DFT results

Crystal & System & Functional & Remark & Surface energy σ (mean of both faces) [J m⁻²] & Energy with respect to the bulk monoclinic (P21/c) phase [meV per cation] & Relative energy of the parent bulk polymorph, referenced to bulk monoclinic P21/c [meV per cation] \\
\hline
isolated slab with 6 metal-atom layers built from bulk ferroelectric Pca21 HfO2 in the (010) orientation & uncapped slab with 1×2 periodicity, polar axis ∥ c & one-shot HSE06 on r²SCAN+rVV10 orbitals and geometries & not checked against measurements & 1.9 & 601.2 & 71.9 \\